DFT results

formula	system	method	ΔE vs. the undeformed cell [meV/atom]	in-plane uniaxial stress (+ tensile, − compressive) [N/m]
WMoSe4	sheet, +2.25% uniaxial strain in its plane, at right angles to a shortest lattice vector	PBE	5.003	2.299